We ran r2SCAN on KSrCO$_{3}$F [P-6m2, #187] and found that its static permittivity is 11.

We ran PBEsol on Al5ZnO8 [F-43m] and found that its density of states within about 0.4 eV of the Fermi level is 0.090 states/eV per atom.

We ran PW91 on Na$_{3}$CuI$_{4}$ [P-43m, #215] and found that its shear modulus (Hill average) is 2.16 GPa, its Young's modulus (Hill average) is 6.24 GPa and its elastic constant C44 is 2.56 GPa.

When ordered W$_{0.8}$Mo$_{0.2}$N [P-6m2, #187] ((0001) biaxial strain, ε = -2%) is calculated with SevenNet-0 (machine-learned potential), the energy relative to the unstrained cell is 21.58 meV/atom and the mean in-plane stress, positive in tension is -17.50 GPa.

When Na4Cl3Br [I4/mmm] is calculated with PBE, the energy of formation is -1.8 eV/atom.

We ran PBE+D3(BJ) on ordered HfSnSe$_{1.5}$S$_{2.5}$ [Cm, #8] and found that its shortest distance from Se to its first shell of neighbours is 2.668 Å and its longest distance from Se to its first shell of neighbours is 2.741 Å.

When LuInAl2O6 [Cm] is calculated with MACE-MPA-0+D3(BJ) (machine-learned potential), the shear modulus (Hill average) is 67.21 GPa, the Young's modulus (Hill average) is 175.2 GPa, the Poisson's ratio (Hill average) is 0.303, the longitudinal speed of sound in a polycrystal is 6.276 km/s, the transverse speed of sound in a polycrystal is 3.336 km/s and the elastic Debye temperature is 483.5 K.

When Mg4PdZn [C2/m] is calculated with PBE, the lattice constant a is 10.66 Å, the lattice constant b is 3.323 Å, the lattice constant c is 6.665 Å, the density is 3.987 g/cm³, the mean distance to the nearest neighbour is 2.769 Å and the β of the conventional cell is 108.4 °.

When Ag$_{6}$ZnSn [Pmm2, #25] is calculated with PET-MAD-S 1.6 (machine-learned potential), the lowest optical phonon at the zone centre (negative if imaginary) is 63.09 cm⁻¹.

When marshite (copper(I) iodide) (-2.25% biaxial strain in (111), no Poisson relaxation) is calculated with LDA, the hole mass (harmonic mean over directions) is 0.361 m_e. Experiment gives unstrained CuI (F-43m) a hole mass of 1.4 m_e (from emission band temperature shift, exciton-electron collision emission).

We ran PET-MAD-S 1.6 (machine-learned potential) on HfTiGe2 [Cmmm] and found that its volume is 17 Å³/atom.

We ran MACE-MPA-0 (machine-learned potential) on Ga$_{2}$NP [P3m1, #156] ((0001) biaxial strain, ε = -1.5%) and found that its volume is 16 Å³/atom.

We ran PBEsol on PdPt$_{2}$NiSi$_{4}$ [Pm, #6] (at 8 GPa) and found that its density of states within about 0.2 eV of the Fermi level is 0.254 states/eV per atom.

When vanadium pentoxide [I4/mmm, #139] (same cell size and shape as Ta$_{2}$O$_{5}$) is calculated with PBE, the density of states within about 0.2 eV of the Fermi level is 0.364 states/eV per atom and the largest spin moment on one atom is 0.176 μB.

When Ga$_{3}$B$_{2}$NP$_{4}$ [R3m, #160] is calculated with HSE06, the calculated band gap is 0.5 eV.

We ran r2SCAN on ordered Mg$_{0.25}$Cd$_{0.25}$Zn$_{0.5}$O [Pmm2, #25] ((100) biaxial strain, ε = -3%) and found that its hole mass (harmonic mean over directions) is 0.773 m_e.

When GeSiCSn [P3m1] is calculated with PBEsol, the density of states within about 0.4 eV of the Fermi level is 0.177 states/eV per atom.

We ran PBEsol on alpha-lithium antimonide (at 3 GPa) and found that its lattice constant a is 4.520 Å, its lattice constant c is 7.997 Å, its density is 3.346 g/cm³, its mean distance to the nearest neighbour is 2.597 Å, its shortest distance from Li to its first shell of neighbours is 2.585 Å and its longest distance from Li to its first shell of neighbours is 2.968 Å. As measured, Li3Sb (α, Na3As type, P63/mmc) at ambient pressure has a density of 2.96 g/cm³ (high-temperature modification). As measured, Li3Sb (α, P63/mmc) at ambient pressure has a = 4.71, c = 8.326 Å.

When Al4HfZrC5 [R3m] is calculated with SevenNet-l3i5 (machine-learned potential), the volume is 12 Å³/atom.

When ordered Ga$_{0.125}$Al$_{0.875}$P [Pm, #6] ([010] axis strained by +2%, remaining dimensions unchanged) is calculated with PBEsol, the hole mass (harmonic mean over directions) is 0.418 m_e, the energy relative to the unstrained cell is 3.797 meV/atom and the uniaxial stress, positive in tension is 2.937 GPa.

When aluminum antimonide [F-43m, #216] (same cell size and shape as GaSb) is calculated with PBE, the shear modulus (Hill average) is 28.87 GPa, the Young's modulus (Hill average) is 72.95 GPa, the elastic constant C11 is 78.35 GPa, the elastic constant C12 is 37.87 GPa and the elastic constant C44 is 36.63 GPa. Experimentally, unstrained AlSb (F-43m) has a shear modulus of 33 GPa (polycrystal, 298 K) and a C11 of 87.69 GPa (single crystal, 298 K). Experimentally, unstrained AlSb (cubic ZnS structure, F-43m) has a C12 of 44.3 GPa. Experimentally, unstrained AlSb (cubic, F-43m) has a C44 of 40.8 GPa. Experimentally, unstrained AlSb (zincblende, F-43m) has a Young's modulus of 79.4 GPa (isotropic polycrystal average).

When AuAlMn$_{3}$O$_{8}$ [Cm, #8] is calculated with vdW-DF-cx, the energy of formation is -1.8 eV/atom.

We ran PBEsol on a 2D sheet of ordered W$_{0.25}$Mo$_{0.75}$Se$_{0.25}$Te$_{1.75}$ (both in-plane lattice constants changed by +0.5%) and found that its density of states within about 0.2 eV of the Fermi level is 0.294 states/eV per atom, its energy relative to the unstrained cell is 0.426 meV/atom and its mean in-plane stress, positive in tension is 1.029 N/m.

When BaSrHf2O6 [Amm2] is calculated with r²SCAN+rVV10, the mean electron mass is 0.48 m_e.

When PbSnSSe [R3m, #160] is calculated with PET-MAD-S 1.6 (machine-learned potential) (remark: doubtful: it includes the strain energy of another functional's geometry), the energy of formation is -0.4 eV/atom.

We ran PBE on TaNbW2S8 [Cmmm] (+3% shear strain between [001] and [100]) and found that its density of states within about 0.4 eV of the Fermi level is 0.435 states/eV per atom.

When stishovite (SiO2) [P42/mnm] (+1.2% shear strain between [001] and [100]) is calculated with PBE, the lowest optical phonon at the zone centre (negative if imaginary) is 223.1 cm⁻¹ and the mean electronic relative permittivity is 3.469. In the lab, unstrained SiO2 (amorphous) shows an electronic permittivity of 2.25.

We ran optB88-vdW on Ti2Nb3CN4 [Immm] (+1.2% biaxial strain in the (010) plane) and found that its density of states within about 0.2 eV of the Fermi level is 0.426 states/eV per atom.

When CoRuGeSi [P4mm, #99] ((110) biaxial strain, ε = -1%) is calculated with LDA, the volume is 12 Å³/atom.

When ordered Sc$_{0.6}$In$_{0.2}$Ga$_{0.2}$N [I4mm, #107] is calculated with LDA, the mean electron mass is 0.26 m_e.

When a 2D sheet of ordered GeS$_{0.25}$Se$_{0.25}$Te$_{0.5}$ (both in-plane lattice constants changed by +1%) is calculated with rev-vdW-DF2, the mean distance to the nearest neighbour is 2.598 Å, the height between the outermost atoms is 8.704 Å, the shortest distance from Ge to its first shell of neighbours is 2.417 Å and the longest distance from Ge to its first shell of neighbours is 2.789 Å.

We ran PBEsol on HfWTi$_{2}$O$_{8}$ [Imm2, #44] (ε_[010] = -2.4%, uniaxial) and found that its largest spin moment on one atom is 0.465 μB, its energy relative to the unstrained cell is 7.664 meV/atom and its uniaxial stress, positive in tension is -8.971 GPa.